DFT results

According to ωB97M-V/C-PCM//B3LYP-D4, the aqueous cleavage of the Si-Ge bond of SiH3-GeH3 (a cluster model of SiGe) by HF2⁻ (3 further explicit waters, etchant at 1 mol/L, associative path) (remark: this method missed its lab check; ωB97M-V's barriers for Ge and SiGe are far above those from measured etch rates) has a Gibbs energy barrier at 25 °C (largest rise from the reactants or any minimum reached first) of 82.8 kJ/mol and a log10 of the Eyring rate per bond in s⁻¹ (25 °C, 1 mol/L of etchant) of -1.7.
At the PBE0-D3(BJ)/SMD//B3LYP-D4 level, Si–O bond cleavage by H<sub>3</sub>PO<sub>4</sub> in the low-k organosilicate cluster model Si(CH<sub>3</sub>)(OH)<sub>2</sub>-OH in aqueous solution (3 further explicit waters, etchant at 1 mol/L, associative path) (remark: this method missed its lab check) shows a Gibbs energy barrier at 25 °C (largest rise from the reactants or any minimum reached first) of 70.6 kJ/mol and a log10 of the Eyring rate per bond in s⁻¹ (25 °C, 1 mol/L of etchant) of 0.4.